amorphous SiO2 with 4.1 OH per nm², etch step (*O)3SiF + H2S(g) → (*O)2SiF(SH) + *OH (H2S breaking the Si-O back bond), at the Si that starts bonded to F at 1.58, O at 1.60, O at 1.61 and O at 1.63 Å, whose 1.63 Å bond breaks, 1.45 nm² cell by HSE06-D3(BJ)//r2SCAN+rVV10 with a CCSD(T) cluster correction (remark: r2SCAN+rVV10 missed its lab check on barriers; one patch of a glass that a learned potential made; one site of one small amorphous model; the reference surface relaxed to a lower form; the surface is metastable, as it has a lower form) => energy barrier from the adsorbed reactants to the transition state 2.24 eV, TS energy relative to isolated reactants 1.80 eV, reverse activation energy 2.08 eV, overall activation energy (maximum energy increase from any state to any subsequent state) 2.24 eV
Si(111):H (one H per top-layer Si), reaction Si-H* + ZrCl4 → Si-ZrCl3* + HCl (ligand exchange on a hydrogen-ended surface), 1.15 nm² cell by RPBE//r2SCAN+rVV10 (remark: not checked against measurements) => E$_{a}$ (from the adsorbed state) 2.22 eV, TS energy relative to isolated reactants 2.52 eV, backward activation energy from the adsorbed product complex 0.32 eV, overall E$_{a}$ (max. rise from any state to a later state, incl. desorption) 2.52 eV